Computed values

We ran SOGGA on ThPt<sub>2</sub>B<sub>2</sub>C (space group I4/mmm, no. 139) (remark: doubtful: it includes the strain energy of another functional's geometry) and found that its formation energy per atom is -0.67 eV per atom. We ran MGGAC on Ru<sub>2</sub>NiAl<sub>3</sub>(110) surface (space group P4/mmm, no. 123) (4.2 Å film) and found that its mean density of states in a window of roughly ±0.2 eV centred on E<sub>F</sub> is 0.738 states/eV per atom. We ran DFT-PBEsol on IrCoAl<sub>2</sub> (space group P4/mmm, no. 123) and found that its total magnetic moment per atom is 0.06 μB per atom. We ran PET-OMat-S (machine-learned potential) on SrCaMg<sub>6</sub> (space group P4/mmm, no. 123) and found that its K<sub>0</sub> is 29 GPa. When a Bi atom occupying a Se lattice site (site 4 of 4) in SnPtSe<sub>4</sub> (space group P-3m1, no. 164) (1 in 24) is calculated with r²SCAN+D3(BJ), the mean density of states in a window of roughly ±0.4 eV centred on E<sub>F</sub> is 0.186 states/eV per atom. We ran DFT-r2SCAN on a Cd atom occupying an In lattice site in Rh<sub>7</sub>In (space group Fm-3m, no. 225) (1 in 4) and found that its a-axis length is 7.710 angstrom, its average bond length at the dopant site (12 nearest neighbors) is 2.728 angstrom and its per-atom volume change ΔV/V<sub>0</sub> is -0.118 %. We ran r²SCAN+D3(BJ) on a neutral Se vacancy in TiMo<sub>3</sub>S<sub>6</sub>Se<sub>2</sub> (space group Pmm2, no. 25) (48-atom cell) and found that its mean density of states in a window of roughly ±0.4 eV centred on E<sub>F</sub> is 0.350 states/eV per atom. We ran DFT-HSE06 on Mn3FeC4 (space group Pmm2) (remark: doubtful: the cell isn't fully relaxed) and found that its total magnetic moment per atom is 1.50 μB per atom. We ran MACE-MPA-0 (machine-learned potential) on Ba<sub>2</sub>Pt<sub>6</sub>SiAs (space group R-3m, no. 166) and found that its K<sub>0</sub> is 113 GPa. We ran DFT-PBEsol on InAl<sub>2</sub>P<sub>2</sub>As(010) surface (space group Cm, no. 8) (10.0 Å film) and found that its E<sub>vac</sub> − E<sub>VBM</sub> is 5.48 eV. We ran DFT-r2SCAN on Ca3Pd2 (space group R-3) and found that its mean density of states in a window of roughly ±0.4 eV centred on E<sub>F</sub> is 0.410 states/eV per atom. When a sheet of TeSe2 (space group R-3m) (1 layer) is calculated with r²SCAN+D3(BJ), the CBM depth below vacuum is 5.05 eV. When a neutral In interstitial in InCoF<sub>6</sub> (space group R-3, no. 148) (32-atom cell) is calculated with DFT-HSE06, the cell spin magnetic moment is 13 μB and the highest spin magnetic moment among all atomic sites is 3.331 μB. When a neutral K interstitial in KAs4O6Br (space group P6/mmm) (36-atom cell) is calculated with DFT-r2SCAN, the maximum displacement of a host atom from its unrelaxed position is 1.339 angstrom. We ran DFT-r2SCAN on CrCo<sub>2</sub>Zn<sub>2</sub> (space group I4/mmm, no. 139) and found that its mean density of states in a window of roughly ±0.4 eV centred on E<sub>F</sub> is 0.683 states/eV per atom. When a thin film exposing the (100) face of Sc<sub>2</sub>PdSi<sub>2</sub> (about 13 Å thick (on the ordered crystal's own axes)) is calculated with HISS, the mean density of states in a window of roughly ±0.2 eV centred on E<sub>F</sub> is 0.447 states/eV per atom.